Computed values

HSE06 hybrid DFT predicts that the (010) facet of ZrIrGa₂ [Cmcm] (9.7 Å thick film) (remark: doubtful: it includes the strain energy of another functional's geometry) has a surface energy σ of 1.79 J/m².
r2SCAN meta-GGA gives CdN₆ [C2] a calculated band gap of 2.47 eV.
DFT (PBEsol) predicts that K4Li2AlGaP4 [I222] has an ε(0) of 11.2.
DFT (PBEsol) gives V_O[0] (next to 1 B and 1 P) in stillwellite-type SrBPO₅ (24-atom cell, μ_i = μ_i(pure element)) a ΔE_f of 4.91 eV.
r2SCAN meta-GGA predicts that RaIrPtSe₄O₂ [C2] has an average DOS within approximately ±0.4 eV of the Fermi level of 0.659 states/eV per atom.
DFT (PBEsol) predicts that V_Sn[0] (site 1 of 2) in a sheet of MgSn₃O₄ (32-atom cell, μ_i = μ_i(pure element)) has a ΔE_f of 2.86 eV.
HSE06 hybrid DFT gives Mo₄GaS₈ [F4̄3m] (remark: doubtful: the cells may differ in a second way, such as a distortion that only some of them made, so their differences needn't come from the stated change) an average DOS within approximately ±0.4 eV of the Fermi level of 0.319 states/eV per atom.
HSE03 predicts that L12 Fe₃Al [Pm3̄m] has a calculated band gap of 0.00 eV. In the lab, Fe3Al (Fm-3m) shows a band gap of 0 eV (metallic, no gap).
r2SCAN meta-GGA gives Ni₃RuCo₄Si₃Ge [Pm] a magnetic moment of 0.37 Bohr magnetons per atom.
mBJ gives Ca₂Bi₂SbPO₈ [Cm] (remark: doubtful) a harmonic average of the effective mass of holes over crystal directions of 5.491 mₑ.
HSE06 hybrid DFT predicts that Ga_Mg (site 1 of 2) in Mg₃CdO₄ [Pmn2₁] (site fraction 1/12) (remark: doubtful: it includes the strain energy of another functional's geometry) has a substitution energy of 2.48 eV.
HSE06 hybrid DFT gives a neutral Hg vacancy (next to 3 S and 1 Te) in Cd2Hg2STe3 [P3m1] (32-atom cell, from the pure elements) (remark: doubtful: it includes the strain energy of another functional's geometry) a ΔE_f of 2.15 eV.
HSE06 hybrid DFT predicts that V_P[0] (4-fold site) in Sr₃Ag₂Zn₂P₄ [P3̄m1] (33-atom cell, μ_i = μ_i(pure element)) (remark: doubtful: it includes the strain energy of another functional's geometry) has a ΔE_f of 3.25 eV.
r2SCAN meta-GGA gives Bi substituting for In in antiperovskite La3InO [Pm-3m] (1 in 8) an a of 5.081 Å, a mean dopant–neighbour distance over the 12 closest atoms of 3.599 Å and a lattice volume change on a per-atom basis of -0.193 %.
PBEsol+SOC predicts that the (100) facet of PdNi₄Cu₄ [I4/mmm] (7.6 Å thick film) has an electron work function of 4.62 eV.
DFT (PBEsol) gives the (101̄1) facet of BaSi₂ [P6/mmm] (11.6 Å thick film) an electron work function of 3.21 eV.
EAM (force field) gives Ti₈Al [I4/mmm] an elastic stiffness constant C44 of 65.70 GPa, a Poisson's ratio (Voigt–Reuss–Hill average) of 0.311, an aggregate compressional wave velocity V_P of 6.220 km s⁻¹, a S-wave velocity of the polycrystalline material of 3.258 km s⁻¹ and a θ_D^el of 418.3 K.
HSE06@PBE gives ZnTe a calculated band gap of 2.10 eV. In experiments on ZnTe (F-43m), the band gap is 2.25 eV (sphalerite, at Γ).
r2SCAN meta-GGA predicts that LiHfZrN₃ [C2/m] (remark: doubtful) has a harmonic average of the effective mass of holes over crystal directions of 0.787 mₑ.
HSE06 hybrid DFT predicts that V_Sb[0] (8-fold site) in Au₇Sb₃ [P1̄] (Au-rich limit, 30-atom supercell) (remark: doubtful: it includes the strain energy of another functional's geometry) has a ΔE_f of 0.81 eV.
r2SCAN+D3(BJ) gives Caᵢ[0] in portlandite CaH₂O₂ (periodic cell with 45 atoms) a maximum host-atom displacement Δr_max of 1.958 Å.
DFT-LDA gives a free-standing 2D crystal of CaSn₂O₃ [Pnma] (layer number N = 1) an E_vac − E_CBM of 3.02 eV.
r2SCAN meta-GGA predicts that Ag₂CuAl₄ [Imm2] has a mean atomic volume of 15.5 A^3/atom.
PBEsol+D3(BJ) gives Se_S (site 3 of 6) in MgCd₂Zn₃S₆ [P3m1] (site fraction 1/24) (remark: doubtful: it includes the strain energy of another functional's geometry) a substitution energy of 0.58 eV.